{"compound": "amorphous InGaZnO4", "system": "O atom (bonded to 2 Ga and 1 Zn; 2.95 Å from the defect) at an O vacancy (charge +2; the missing O was bonded to 2 Ga and 1 Zn; nearest metals Ga at 2.3 Å, Zn at 2.6 Å, Ga at 3.0 Å, Ga at 3.4 Å and Zn at 3.4 Å)", "method": "LAK on r2SCAN geometries", "remark": "such values missed their lab check; a learned potential made the glass", "quadrupole coupling C_Q of ¹⁷O [MHz]": 5.37}